First-principles data

Task: estimate the r2SCAN result for silicon [Fd-3m, cubic] (stretched along [100] with all other stress components relaxed to a constant 8 GPa hydrostatic pressure, stress and strain in excess of their hydrostatic values) (remark: past the first instability in r2SCAN).
Answer: shortest Si–Si bond length at peak stress among bonds present in the unstrained crystal 2.41 Å and longest Si–Si bond length at peak stress (bonds as defined in the unstrained crystal) 2.41 Å